formula	symmetry	theory	result
Ti2MoVN4	P3m1	HSE06	density of electronic states g(E) within roughly 0.2 eV on either side of the Fermi level 0.225 states/eV per atom; spin polarization near EF 7.66 %; maximum spin magnetic moment on a single atom 1.584 Bohr magnetons
HfIr2In	P4/mmm	PBEsol	density of electronic states g(E) within roughly 0.2 eV on either side of the Fermi level 0.332 states/eV per atom; mean carrier speed at the Fermi energy 5.974 10⁵ m/s; modulus of rigidity (Hill average) 89.62 GPa; polycrystalline Young's modulus (Hill) 236.8 GPa; elastic stiffness constant C11 301.8 GPa; elastic stiffness constant C12 166.9 GPa
palladium diantimonide	Pnnm	SCAN	density of electronic states g(E) within roughly 0.2 eV on either side of the Fermi level 0.354 states/eV per atom
Al1 Zn1	I41/amd	PBEsol	density of electronic states g(E) within roughly 0.2 eV on either side of the Fermi level 0.311 states/eV per atom; mean carrier speed at the Fermi energy 15.05 10⁵ m/s; Drude plasma energy ħω_p averaged over directions 11.53 eV; ab-plane unscreened plasma frequency 11.75 eV; free-carrier plasma energy in the c direction 11.08 eV; ρ0λ averaged over transport directions 6.008 10⁻¹⁶ Ω m²